Compound & Space group & Method & ΔEf [eV per atom] \\
\hline
BaMg2F6 & P4/mmm & r²SCAN & -3.9 \\
Ca1 In1 Mg1 & #189 & PBEsol & -0.4 \\
Ca1 O8 Re2 & #164 & HSE06 & -2.0 \\
Ba2As & R-3m & r2SCAN+rVV10 & -1.1 \\